DFT results

crystal & system & theory & remark & result \\
\hline
O-terminated TiN(111) (1 ML of O on the sites of the next N layer, with H on one third of the O atoms) & surface Ti atom (bonded to 3 O, and to 3 F and Mo of the adsorbate; 1.0 Å above the adsorbate-free surface's top heavy atom) beside intact adsorbed MoF6, θ = 1.08 nm⁻² & r²SCAN+rVV10 & an idealized termination; may be in another magnetic state; a bond of the surface opens & smallest bonded Ti–O distance 1.89 Å; longest Ti-O bond distance 2.15 Å; shortest Ti–F bond length to the adsorbate 2.01 Å; longest surface–adsorbate Ti–F bond 2.04 Å; r(Ti_surf–Mo_ads) 2.53 Å \\
gallium-doped wurtzite Al$_{0.75}$Sc$_{0.25}$N (16.7% of cation sites) & (0001) film, ε$_{xx}$ = ε$_{yy}$ = -3%, single SQS cell (Al$_{28}$Sc$_{12}$Ga$_{8}$N$_{48}$) & DFT-PBEsol & the same calculation in r2SCAN+rVV10 missed its lab check & electromechanical coupling coefficient k_t² 4.5 % \\